Computed values

Q: What does LAK on r2SCAN geometries give for SiC (polytype 4H, P63mc) with 7.6×10²⁰ cm⁻³ of Sn impurities at 1.56% occupancy of the Si sublattice (charge-neutral periodic doping, hexagonal site bonded to 4 carbon atoms, cell fixed to the undoped r2SCAN lattice, dopant site symmetry 3m, no spin-orbit interaction) (remark: the same calculation in HSE06 missed its lab check; another form is close in energy, and other methods may prefer it)?
A: The calculated change in the band gap on doping (between the host-like band edges) is -0.012 eV.

Q: What does LAK on r2SCAN geometries give for Si3Ge (P-4m2) with Ga on 6.25% of the Ge sites (7.5×10²⁰ cm⁻³) (ordered alloy, periodic array of neutral dopants, at the undoped r2SCAN lattice, no spin-orbit coupling) (remark: the same calculation in HSE06 missed its lab check)?
A: The calculated change in the band gap on doping (between the host-like band edges) is -0.043 eV.

Task: estimate the LAK on r2SCAN geometries result for In-site-doped In₂O₃ (Ia-3) with [Lu]/([Lu] + [In]) = 3.12% (9.5×10²⁰ cm⁻³) (uncharged dopants in a regular array, each next to 6 oxygen atoms, r2SCAN lattice as before doping, point symmetry 2 at the dopant, SOC ignored) (remark: the same calculation in HSE06 missed its lab check; another form is close in energy, and other methods may prefer it).
Answer: calculated change in the band gap on doping (between the host-like band edges) 0.091 eV

Task: estimate the TASK on r2SCAN geometries result for InGaZnO₄:Tl (R3m, 11.1% substitution on the Ga site, [Tl] = 1.4×10²¹ cm⁻³) (Ga/Zn layer-ordered crystal, periodic neutral dopants, pristine r2SCAN cell, no SOC) (remark: the same calculation in HSE06 missed its lab check).
Answer: calculated change in the band gap on doping (between the host-like band edges) -0.321 eV